formula	system	theory	remark	effective coordination number (ECoN) of Ti	maximum deviation of titanium from its ideal crystallographic position [Å]	maximum deviation of oxygen from its ideal crystallographic position [Å]
RP-structured Ca2TiO4	(001) layer biaxially strained by +2%, P42/ncm space group	r2SCAN+rVV10	not checked against measurements	6	0.00	0.40